First-principles data

cubic Fe₄Cu₃ErO₁₂ (Im-3, #204) by r2SCAN+U => vibrational free energy (50 K) 67 meV/atom, vibrational free energy (100 K) 66 meV/atom, vibrational free energy (200 K) 57 meV/atom, vibrational free energy (298 K) 42 meV/atom, vibrational free energy (600 K) -42 meV/atom, vibrational free energy (1000 K) -208 meV/atom
tetragonal Au₂SrF₈ (I-4, #82) by DFT-r2SCAN => vibrational free energy (50 K) 48 meV/atom, vibrational free energy (100 K) 44 meV/atom, vibrational free energy (200 K) 26 meV/atom, vibrational free energy (298 K) 0.0 meV/atom, vibrational free energy (600 K) -121 meV/atom, vibrational free energy (1000 K) -337 meV/atom
tetragonal NbMnBa₂O₆ (I4/mmm, #139) by r2SCAN+U => vibrational free energy (50 K) 56 meV/atom, vibrational free energy (100 K) 54 meV/atom, vibrational free energy (200 K) 43 meV/atom, vibrational free energy (298 K) 24 meV/atom, vibrational free energy (600 K) -73 meV/atom, vibrational free energy (1000 K) -259 meV/atom
orthorhombic Fe₂GeS₄ (Pnma, #62) by DFT-r2SCAN => vibrational free energy (50 K) 39 meV/atom, vibrational free energy (100 K) 36 meV/atom, vibrational free energy (200 K) 21 meV/atom, vibrational free energy (298 K) -5 meV/atom, vibrational free energy (600 K) -124 meV/atom, vibrational free energy (1000 K) -341 meV/atom
orthorhombic CuKPO₄ (Cmce, #64) by DFT-r2SCAN => vibrational free energy (50 K) 78 meV/atom, vibrational free energy (100 K) 76 meV/atom, vibrational free energy (200 K) 65 meV/atom, vibrational free energy (298 K) 47 meV/atom, vibrational free energy (600 K) -41 meV/atom, vibrational free energy (1000 K) -212 meV/atom
triclinic BiB₄O₉H₃ (P-1, #2) by r2SCAN+rVV10 => vibrational free energy (50 K) 148 meV/atom, vibrational free energy (100 K) 147 meV/atom, vibrational free energy (200 K) 140 meV/atom, vibrational free energy (298 K) 129 meV/atom, vibrational free energy (600 K) 70 meV/atom, vibrational free energy (1000 K) -52 meV/atom
orthorhombic BiAgOF₂ (Cmcm, #63) by DFT-r2SCAN => vibrational free energy (50 K) 37 meV/atom, vibrational free energy (100 K) 32 meV/atom, vibrational free energy (200 K) 13 meV/atom, vibrational free energy (298 K) -17 meV/atom, vibrational free energy (600 K) -148 meV/atom, vibrational free energy (1000 K) -382 meV/atom
monoclinic La₂OS₂ (P2₁/c, #14) by DFT-r2SCAN => vibrational free energy (50 K) 37 meV/atom, vibrational free energy (100 K) 33 meV/atom, vibrational free energy (200 K) 17 meV/atom, vibrational free energy (298 K) -10 meV/atom, vibrational free energy (600 K) -134 meV/atom, vibrational free energy (1000 K) -357 meV/atom
tetragonal Tb₄Na₅Si₄O₁₆F (I-4, #82) by DFT-r2SCAN => vibrational free energy (50 K) 72 meV/atom, vibrational free energy (100 K) 70 meV/atom, vibrational free energy (200 K) 60 meV/atom, vibrational free energy (298 K) 43 meV/atom, vibrational free energy (600 K) -45 meV/atom, vibrational free energy (1000 K) -216 meV/atom
triclinic SrCuS₂O₈ (P-1, #2) by DFT-r2SCAN => vibrational free energy (50 K) 89 meV/atom, vibrational free energy (100 K) 87 meV/atom, vibrational free energy (200 K) 77 meV/atom, vibrational free energy (298 K) 60 meV/atom, vibrational free energy (600 K) -22 meV/atom, vibrational free energy (1000 K) -183 meV/atom
monoclinic AlCa₃N₃ (P2₁/c, #14) by DFT-r2SCAN => vibrational free energy (50 K) 63 meV/atom, vibrational free energy (100 K) 62 meV/atom, vibrational free energy (200 K) 53 meV/atom, vibrational free energy (298 K) 37 meV/atom, vibrational free energy (600 K) -50 meV/atom, vibrational free energy (1000 K) -222 meV/atom
tetragonal In₂CuAgTe₄ (I-42m, #121) by r2SCAN+rVV10 => vibrational free energy (50 K) 19 meV/atom, vibrational free energy (100 K) 11 meV/atom, vibrational free energy (200 K) -19 meV/atom, vibrational free energy (298 K) -60 meV/atom, vibrational free energy (600 K) -232 meV/atom, vibrational free energy (1000 K) -519 meV/atom
orthorhombic FeMg₁₄SrO₁₆ (Pmmm, #47) by r2SCAN+U => vibrational free energy (50 K) 67 meV/atom, vibrational free energy (100 K) 66 meV/atom, vibrational free energy (200 K) 60 meV/atom, vibrational free energy (298 K) 47 meV/atom, vibrational free energy (600 K) -30 meV/atom, vibrational free energy (1000 K) -187 meV/atom
MgGaAlO4 (P4122) by DFT-r2SCAN => vibrational free energy (50 K) 81 meV/atom, vibrational free energy (100 K) 80 meV/atom, vibrational free energy (200 K) 76 meV/atom, vibrational free energy (298 K) 65 meV/atom, vibrational free energy (600 K) 0.0 meV/atom, vibrational free energy (1000 K) -141 meV/atom
tetragonal HfP₂S₆ (P4₂/m, #84) by DFT-r2SCAN => vibrational free energy (50 K) 50 meV/atom, vibrational free energy (100 K) 46 meV/atom, vibrational free energy (200 K) 32 meV/atom, vibrational free energy (298 K) 8 meV/atom, vibrational free energy (600 K) -104 meV/atom, vibrational free energy (1000 K) -310 meV/atom
monoclinic TiYO₃F (C2/m, #12) by DFT-r2SCAN => vibrational free energy (50 K) 65 meV/atom, vibrational free energy (100 K) 63 meV/atom, vibrational free energy (200 K) 55 meV/atom, vibrational free energy (298 K) 38 meV/atom, vibrational free energy (600 K) -48 meV/atom, vibrational free energy (1000 K) -219 meV/atom
LiBa2GaS4 (P21/m) by r2SCAN+rVV10 => vibrational free energy (50 K) 35 meV/atom, vibrational free energy (100 K) 30 meV/atom, vibrational free energy (200 K) 11 meV/atom, vibrational free energy (298 K) -18 meV/atom, vibrational free energy (600 K) -151 meV/atom, vibrational free energy (1000 K) -385 meV/atom
tetragonal Fe₃Cu₂Sr₄O₈Se₂ (I4/mmm, #139) by DFT-r2SCAN => vibrational free energy (50 K) 46 meV/atom, vibrational free energy (100 K) 43 meV/atom, vibrational free energy (200 K) 28 meV/atom, vibrational free energy (298 K) 4 meV/atom, vibrational free energy (600 K) -109 meV/atom, vibrational free energy (1000 K) -317 meV/atom
orthorhombic AgPd₂P₂O₈ (Fddd, #70) by DFT-r2SCAN => vibrational free energy (50 K) 82 meV/atom, vibrational free energy (100 K) 80 meV/atom, vibrational free energy (200 K) 71 meV/atom, vibrational free energy (298 K) 55 meV/atom, vibrational free energy (600 K) -26 meV/atom, vibrational free energy (1000 K) -187 meV/atom
Mn2CoSn (Imm2) by DFT-r2SCAN => vibrational free energy (50 K) 29 meV/atom, vibrational free energy (100 K) 26 meV/atom, vibrational free energy (200 K) 7 meV/atom, vibrational free energy (298 K) -23 meV/atom, vibrational free energy (600 K) -158 meV/atom, vibrational free energy (1000 K) -396 meV/atom
Ca4SbNTe (Cmcm) by r2SCAN+rVV10 => vibrational free energy (50 K) 34 meV/atom, vibrational free energy (100 K) 30 meV/atom, vibrational free energy (200 K) 12 meV/atom, vibrational free energy (298 K) -17 meV/atom, vibrational free energy (600 K) -149 meV/atom, vibrational free energy (1000 K) -382 meV/atom
orthorhombic ordered Sn₀.₅Ge₀.₅O₂ (Cmmm, #65) by DFT-r2SCAN => vibrational free energy (50 K) 76 meV/atom, vibrational free energy (100 K) 76 meV/atom, vibrational free energy (200 K) 69 meV/atom, vibrational free energy (298 K) 56 meV/atom, vibrational free energy (600 K) -18 meV/atom, vibrational free energy (1000 K) -170 meV/atom
cubic Sc₂ZnS₄ (Fd-3m, #227) by DFT-r2SCAN => vibrational free energy (50 K) 41 meV/atom, vibrational free energy (100 K) 39 meV/atom, vibrational free energy (200 K) 25 meV/atom, vibrational free energy (298 K) 2 meV/atom, vibrational free energy (600 K) -110 meV/atom, vibrational free energy (1000 K) -318 meV/atom
rhombohedral VCu₃Te₃S (R3m, #160) by DFT-r2SCAN => vibrational free energy (50 K) 30 meV/atom, vibrational free energy (100 K) 26 meV/atom, vibrational free energy (200 K) 4 meV/atom, vibrational free energy (298 K) -27 meV/atom, vibrational free energy (600 K) -168 meV/atom, vibrational free energy (1000 K) -413 meV/atom
body-centered cubic K by DFT-r2SCAN => vibrational free energy (50 K) 5 meV/atom, vibrational free energy (100 K) -9 meV/atom, vibrational free energy (200 K) -55 meV/atom, vibrational free energy (298 K) -113 meV/atom, vibrational free energy (600 K) -337 meV/atom, vibrational free energy (1000 K) -694 meV/atom
orthorhombic ZnK₂O₂ (Ibam, #72) by DFT-r2SCAN => vibrational free energy (50 K) 41 meV/atom, vibrational free energy (100 K) 37 meV/atom, vibrational free energy (200 K) 21 meV/atom, vibrational free energy (298 K) -6 meV/atom, vibrational free energy (600 K) -127 meV/atom, vibrational free energy (1000 K) -347 meV/atom
Sr3Cr(BO3)3 (R-3) by r2SCAN+U => vibrational free energy (50 K) 90 meV/atom, vibrational free energy (100 K) 89 meV/atom, vibrational free energy (200 K) 81 meV/atom, vibrational free energy (298 K) 67 meV/atom, vibrational free energy (600 K) -10 meV/atom, vibrational free energy (1000 K) -162 meV/atom
monoclinic Ti₃Mg₂O₈ (C2/m, #12) by DFT-r2SCAN => vibrational free energy (50 K) 72 meV/atom, vibrational free energy (100 K) 71 meV/atom, vibrational free energy (200 K) 64 meV/atom, vibrational free energy (298 K) 51 meV/atom, vibrational free energy (600 K) -26 meV/atom, vibrational free energy (1000 K) -183 meV/atom
monoclinic SrGeO₃ (C2/c, #15) by DFT-r2SCAN => vibrational free energy (50 K) 64 meV/atom, vibrational free energy (100 K) 62 meV/atom, vibrational free energy (200 K) 50 meV/atom, vibrational free energy (298 K) 30 meV/atom, vibrational free energy (600 K) -66 meV/atom, vibrational free energy (1000 K) -249 meV/atom
orthorhombic Pd₂B (Pnnm, #58) by DFT-r2SCAN => vibrational free energy (50 K) 48 meV/atom, vibrational free energy (100 K) 45 meV/atom, vibrational free energy (200 K) 29 meV/atom, vibrational free energy (298 K) 4 meV/atom, vibrational free energy (600 K) -111 meV/atom, vibrational free energy (1000 K) -322 meV/atom
orthorhombic SnScAgS₄ (Imma, #74) by DFT-r2SCAN => vibrational free energy (50 K) 36 meV/atom, vibrational free energy (100 K) 32 meV/atom, vibrational free energy (200 K) 14 meV/atom, vibrational free energy (298 K) -14 meV/atom, vibrational free energy (600 K) -141 meV/atom, vibrational free energy (1000 K) -369 meV/atom
cation-ordered rock salt NbLi₃O₄ by DFT-r2SCAN => vibrational free energy (50 K) 71 meV/atom, vibrational free energy (100 K) 70 meV/atom, vibrational free energy (200 K) 64 meV/atom, vibrational free energy (298 K) 51 meV/atom, vibrational free energy (600 K) -25 meV/atom, vibrational free energy (1000 K) -181 meV/atom